Calculated properties

compound; symmetry; case; method; remark; result
Ta4Re; I4/m; -; DFT-r2SCAN; -; "cell parameter a 7.360 angstrom; cell length c 3.194 angstrom; ρ 17.47 g/cc; nearest-neighbor distance averaged over all atoms 2.763 angstrom"
MnFe2Pd2Ni7; Pmm2; -3% biaxial strain in the (001) plane; rMS-RPBEl; -; "mean density of states in a window of roughly ±0.4 eV centred on E_F 0.620 states/eV per atom; DOS spin polarization near E_F -45.89 %; highest spin moment of any atom 3.579 μ_B"
ordered Ba0.5Sr0.5Al2S4; C222, #21; -; DFT-HSE06; -; average volume per atom 24.8 Å³ per atom
EuMgSb; I4/mmm, #139; -; MACE-MPA-0 (machine-learned potential); -; "elastic stiffness coefficient c44 17.62 GPa; ν_VRH 0.267; isotropic aggregate V_P 3.564 km s⁻¹; polycrystalline shear wave velocity 2.009 km s⁻¹; Debye temperature from elastic wave velocities 216.9 K"
La2CuP2O; C2/m; -1.5% biaxial strain in the (001) plane, other dimensions held; WC; -; mean density of states in a window of roughly ±0.4 eV centred on E_F 0.157 states/eV per atom
Y6RuO12; R-3, #148; -; DFT-r2SCAN; -; magnetic moment 0.11 μ_B/atom
Ti2Te; P6_3/mmc, #194; -; HSE03; -; average volume per atom 19.8 Å³ per atom
auric chloride; P2_1/c, #14; external pressure of 8 GPa; PBE0@PBE; -; computed direct band gap 2.959 eV
delafossite silver indium oxide; -; ε_biax = -3% in the (11-20) plane, all other strains zero; DFT-PBEsol; doubtful; directional harmonic mean hole mass ⟨1/m_h*⟩⁻¹ 0.691 m_0
Sr2Ta3O8; C2/m, #12; -; DFT-r2SCAN; -; average volume per atom 14.5 Å³ per atom
Sr4Hg3Ga; Pmm2, #25; -; PET-MAD-S 1.6 (machine-learned potential); without LO-TO splitting; maximum zone-center phonon frequency (no LO-TO splitting) 127 1/cm
Rb2CsNbO4; I-42m, #121; -; SevenNet-0+D3(BJ) (machine-learned potential); -; lowest ω_opt(Γ) (< 0 if imaginary) 43.99 1/cm
Pb2ScBiO6; R-3, #148; -; DFT-HSE06; -; electron band mass 0.54 m_0
WNb2Ge2Si4; C2/m; +2% uniaxial strain along [001]; MACE-MPA-0 (machine-learned potential); -; average volume per atom 15.0 Å³ per atom
Y3PdNiCuGa3; P-6, #174; -; DFT-PBEsol; -; enthalpy of formation -0.70 eV per atom
tantalum disulphide; -; free-standing 2D crystal, in-plane uniaxial ε = -2.4%, ⊥ shortest lattice translation; WC; -; computed E_gap 0.00 eV
Ba2SiTeSe3; P2_1/m, #11; -; DFT-HSE06; -; electron band mass 0.58 m_0
Cu3Au-type PdCu3; -; uniaxial strain ε = -2% along [001]; EAM (force field); -; "total energy per atom referenced to zero strain 0.517 meV per atom; uniaxial stress σ (positive in tension) -0.623 GPa"
IrCoSi; P4/nmm, #129; -; PBEsol+DMFT; -; "highest long-lived on-site d-electron moment in the paramagnetic (PM) phase 0.302 μ_B; maximum short-time (τ = 0) d-shell moment 1.405 μ_B; quasiparticle mass enhancement 1.314"
Fe4PtNi; Cmmm, #65; ε_biax = +0.8% in the (001) plane; DFT-PBEsol; -; "mean density of states in a window of roughly ±0.2 eV centred on E_F 0.947 states/eV per atom; DOS spin polarization near E_F -17.38 %; highest spin moment of any atom 2.584 μ_B; total energy per atom referenced to zero strain 0.418 meV per atom; average in-plane stress (σ_xx + σ_yy)/2 (tensile > 0) 0.989 GPa"
As8Te3; R-3m, #166; ε_biax = -3% in the (0001) plane; BEEF-vdW; -; computed E_gap 0.00 eV
Pt4Fe4Ga; I4/mmm, #139; -; DFT-HSE06; -; average volume per atom 14.2 Å³ per atom
CaGaSn; P6_3/mmc, #194; external pressure of 1 GPa; DFT-PBEsol; doubtful; mean density of states in a window of roughly ±0.4 eV centred on E_F 0.177 states/eV per atom
Ga3AlBSb5; R3m, #160; -; PET-OMat-S (machine-learned potential); -; "VRH shear modulus G 29.81 GPa; modulus of elasticity (Hill average) 74.86 GPa; elastic stiffness coefficient c11 91.48 GPa; elastic stiffness coefficient c12 30.55 GPa; elastic stiffness coefficient c13 26.89 GPa; elastic stiffness coefficient c33 108.6 GPa"